InGeSe [R-3m], I on Se's site, in the growth that favours it most by r2SCAN+rVV10 with HSE06 band edges → charge-state +1 formation energy (EF at the VB maximum) 0.35 eV, charge-state 0 formation energy (EF at the VB maximum) 1.09 eV, charge-state -1 formation energy (EF at the VB maximum) 2.50 eV